r²SCAN+rVV10 gives C₁₆H₁₂I₂MnN₈ (C2/c) a quadrupole coupling size (I) of 286 MHz and a highest NQR line (I) of 85.3 MHz.
DFT (r2SCAN) predicts that Cu₂Ge₂Pr (I4/mmm) has a quadrupole coupling size (Ge) of 33.2 MHz and a highest NQR line (Ge) of 5.53 MHz.
DFT (r2SCAN) predicts that TlPaGeO5 (C2/c) has a quadrupole coupling size (Ge) of 7.22 MHz and a highest NQR line (Ge) of 1.15 MHz.
r²SCAN+U gives RbCuPdF5 (Imma) a quadrupole coupling size (Cu) of 158 MHz and a highest NQR line (Cu) of 79.2 MHz.
r²SCAN+rVV10 predicts that BrIPa (C2/m) has a quadrupole coupling size (Br) of 23.8 MHz and a highest NQR line (Br) of 12.5 MHz.
DFT (r2SCAN) predicts that Cu₂Hf₃Ni (Cmmm) has a quadrupole coupling size (Cu) of 1.40 MHz and a highest NQR line (Cu) of 0.748 MHz.
r²SCAN+rVV10 predicts that CsCuHfTeSe2 (P21/m) has a quadrupole coupling size (Cu) of 11.8 MHz, a highest NQR line (Cu) of 5.92 MHz, a field gradient Vzz (Hf) of -9.66 ×10²¹ V/m², a field gradient's asymmetry (Hf) of 0.12, a quadrupole coupling size (Hf) of 787 MHz and a highest NQR line (Hf) of 169 MHz.
r²SCAN+rVV10 predicts that Cl₂NbS₂ (C2/m) has a quadrupole coupling size (Cl) of 23.3 MHz and a highest NQR line (Cl) of 13.2 MHz.